{"formula": "LaSc₄Cu₅", "sg": "P4/mmm, tetragonal", "xc": "r2SCAN", "ratio of absorption cross-section to particle volume for a small sphere suspended in water at wavelengths of 400 to 700 nm [μm²/μm³]": 25, "ratio of absorption cross-section to particle volume for a small sphere suspended in water at wavelengths of 700 to 1350 nm [μm²/μm³]": 7.5}